Simulation summary

According to HSE06 hybrid DFT, V(Cd) in ordered CdTe0.75Se0.25 (space group No. 25) (at (0, 0, 0), Wyckoff 1a) (remark: further charges may be stable) has a (0/+2) charge transition level above the VBM of 0.30 eV.